Calculated properties

r²SCAN gives chalcopyrite AuInTe2 a density of 7.054 g/cm3, an average nearest-neighbour interatomic distance of 2.766 Å, a unit-cell parameter a of 6.441 Å, a unit-cell parameter c of 12.87 Å and an average Au-site bond length (4 nearest neighbors) of 2.742 Å.

MACE-MPA-0 (machine-learned potential) predicts that Hf2CuGe (P4/mmm) (remark: without LO-TO splitting) has a highest-frequency Γ mode without LO–TO splitting of 203 cm-1.